Calculated properties

At the r2SCAN level, an O interstitial defect in Al3Ni2 in P-3m1, #164 (after kicking one nickel atom out of its site) shows a defect relaxation volume (180-site supercell) of 2.3 Å³, a d_min(defect–Al) of 1.83 Å and a Q_Bader(O), defect atom of -1.85 e.
At the HSE06 level, Cu on Zn's site next to S on O's site in wurtzite ZnO in P63mc (in its lowest form at each charge) (remark: not checked against measurements) shows a trace of the relaxation volume tensor for q = +1, EF at the VBM of 12.4 Å³, a relaxation volume (charge state +1, electron reservoir at the CBM) of 15.0 Å³, a sensitivity of the defect formation energy to biaxial tensile strain in the (001) plane, charge state +1, electron chemical potential at the VBM of -155 meV/%, a minimum ∂E_form/∂ε over orientations, uniaxial tension along [100] with lateral relaxation, charge state +1, Fermi level at Ev of -70 meV/% and a max. dE_f/dε over orientations (uniaxial stress ∥ [100], tensile ε > 0, q = +1, EF = E_VBM) of -30 meV/%.